Compound, Case, Theory, Remark, Ionization energy [eV]
Hf3Se5Te, "2D sheet, uniaxial strain of -1.6% parallel to the shortest primitive vector", PBE, -, 5.19
GeSb2STe3, "2D sheet, uniaxial strain of -0.8% parallel to the shortest primitive vector", r2SCAN, doubtful, 4.46
Mo2Se3Te, 2D sheet, PBEsol, doubtful, 5.39
Hf2TiSnS8, "sheet, +1.6% biaxial strain in its plane", HSE06, -, 6.99
InS, "sheet, +1.2% uniaxial strain along a shortest lattice vector", PBEsol, -, 6.37
Ge2PtS3Se3, "2D sheet, strained +0.5% along both in-plane axes", PBE, doubtful, 5.57
GeSe, "sheet, +1.6% uniaxial strain along a shortest lattice vector", WC, -, 4.44
ZnTeMoO6, 2D sheet, PBE0@PBE, -, 9.08
WMoTe4, "2D sheet, strained -1.6% along both in-plane axes", PBE, -, 4.73
W3Se5S, "2D sheet, strained +2% along both in-plane axes", PBEsol, doubtful, 5.21
Ga2SeS, 2D sheet, HSE06, doubtful, 6.73
SnGeO2, 2D sheet, PBE, -, 5.36
VSeTe, "sheet, +1% uniaxial strain along a shortest lattice vector", PBEsol, -, 5.32
WTe2, sheet, PBE0@PBE, -, 5.21
molybdenum disulfide (MoS2), 2D sheet, rSCAN, -, 6.18
antimony trisulfide (Sb2S3), 2D sheet, r2SCAN, -, 5.43
boron nitride (BN), "2D sheet, strained +1% along both in-plane axes", rev-vdW-DF2, -, 6.01
gallium selenide (GaSe), 2D sheet, PBE+D3, -, 5.83
Mo2SSe3, 2D sheet, PBE0@PBE, doubtful, 6.13
GST124 (GeSb2Te4), 2D sheet, LDA, doubtful, 4.69
SnSiCS, sheet, HSE06, doubtful, 4.43
ScGeBiSe4, 2D sheet, PBEsol, doubtful, 6.24
BaPbSn2F8, "2D sheet, strained +3% along both in-plane axes", PBE+D3(BJ), -, 6.03
HfZrSe4, 2D sheet, rSCAN, -, 5.84
CoBrCl, "2D sheet, strained +1.5% along both in-plane axes", PBEsol, -, 5.91
lead(II) oxide (PbO), 2D sheet, MS2, -, 4.80
HfZrTiSe6, "2D sheet, strained -0.75% along both in-plane axes", LAK, -, 5.86
SnGeO4, "2D sheet, uniaxial strain of -1.6% parallel to the shortest primitive vector", HSE06, -, 9.82
SnPbSSe, "2D sheet, strained -1.5% along both in-plane axes", HSE06@PBE, doubtful, 4.71
In2GaSe3, "sheet, -0.5% uniaxial strain along a shortest lattice vector", HSE06@PBE, -, 6.27
copper(I) bromide (CuBr), 2D sheet, PBEsol, -, 5.22
cadmium iodide (CdI2), "2D sheet, strained -0.8% along both in-plane axes", LDA, -, 6.41